Fe2Pd8Au in Immm by r²SCAN => shortest Fe–Pd bond length 2.56 Å, nearest-neighbour spacing d(Pd–Pd) 2.67 Å, shortest Pd–Au bond length 2.73 Å
FeC2O4·2H2O in C2/c by r2SCAN+U+rVV10 => shortest H–O bond length 0.98 Å, shortest C–O bond length 1.25 Å, shortest Fe–O bond length 2.10 Å
Ni2GaSeS2 in P1 by r²SCAN => shortest Ni–S bond length 2.19 Å, shortest Ga–S bond length 2.27 Å, shortest Ni–Se bond length 2.40 Å
CuCl5 in P2/m by r2SCAN+rVV10 => nearest-neighbour spacing d(Cl–Cl) 2.22 Å, shortest Cu–Cl bond length 2.24 Å